Calculated properties

We ran r2SCAN with spin-orbit coupling on tetragonal Ga₄SnSb₂Te (I4̄2m) and found that its share of the conduction edge's spins on one axis in r2SCAN is 50 %, its overall share of the conduction edge's spins on one axis in r2SCAN is 50 % and its valley splitting of the valence edge in r2SCAN is 0.000 meV.